{"compound": "c-silicon", "system": "carbon–germanium defect pair (C_i–Ge_Si), charge -1, spin 1/2, about Cs symmetry, nucleus: Si with 4 Si at 2.36 to 2.43 Å, 5.72 Å from the atom with the most spin", "method": "PBEsol on HSE06 geometries", "Voronoi spin population of the atom [electrons]": 0.034}
{"compound": "4H-SiC", "space_group": "P63mc", "system": "O on C's site next to interstitial H, 4H polytype, charge 0, spin 1/2, on the quasi-cubic site of C, about C1 symmetry, nucleus: Si with 4 C at 1.88 to 1.89 Å, 2.96 Å from the atom with the most spin", "method": "hybrid DFT (HSE06)", "remark": "this charge is never the stable one", "Voronoi spin population of the atom [electrons]": 0.032, "s-orbital spin population in the atom's PAW sphere [electrons]": 0.002, "p-orbital spin population in the atom's PAW sphere [electrons]": 0.004, "N_d↑ − N_d↓ in the atom's PAW sphere [electrons]": 0.007}
{"compound": "beta-Si3N4", "space_group": "P63/m", "system": "Ge on N's site, charge +2, spin 1/2, on the N site with 3 Si at a mean 1.73 Å, about C1 symmetry, nucleus: Si with 3 N at 1.68 to 1.70 Å and 1 Ge at 2.35 Å, 2.35 Å from the atom with the most spin", "method": "PBEsol on HSE06 geometries", "remark": "this charge is never the stable one", "Voronoi spin population of the atom [electrons]": 0.134}
{"compound": "monoclinic HfO2", "space_group": "P21/c", "system": "interstitial Ni, charge +1, spin 1/2, about Ci symmetry, nucleus: Hf with 7 O at 2.05 to 2.22 Å, 2.93 Å from the atom with the most spin, mean of 2 alike", "method": "DD-PBE0 on HSE06 geometries", "Voronoi spin population of the atom [electrons]": -0.002}
{"compound": "low quartz (silica)", "system": "carbon–carbon defect pair (C_Si–C_Si), charge +1, spin 1/2, about C1 symmetry, nucleus: Si with 4 O at 1.61 Å, 3.53 Å from the atom with the most spin", "method": "PBEsol on HSE06 geometries", "Voronoi spin population of the atom [electrons]": 0.000}
{"compound": "zinc-blende Si0.5Ge0.5", "space_group": "F-43m", "system": "vacancy–vacancy defect pair (V_Si–V_Ge), an ordered alloy, charge -1, spin 1/2, about C1 symmetry, nucleus: Si with 3 Ge at 2.47 to 2.61 Å and 2 Si at 2.78 to 2.82 Å, 4.41 Å from the atom with the most spin", "method": "PBEsol on HSE06 geometries", "remark": "the ground state is unsure; sensitive to the k-mesh", "Voronoi spin population of the atom [electrons]": 0.041}